Calculated properties

formula	space group	theory	result
BaTl<sub>2</sub>Cl<sub>4</sub>	#139	r2SCAN+rVV10	mass density 5.48 g/cm^3; cohesion energy 3.69 eV per atom
Ag2SnTe3	Imm2	r²SCAN	net magnetic moment μ 0.00 μB per atom